Within DFT-HSE06, a defect pair of a strontium dopant on a hafnium site and an indium dopant on a hafnium site in monoclinic hafnia (remark: the host may rearrange around In_Hf–Sr_Hf(-1); the host may rearrange around Sr_Hf(0)) is found to have a binding energy (positive if they attract) (In_Hf(-1) + Sr_Hf(0) → In_Hf–Sr_Hf(-1)) of 0.65 eV.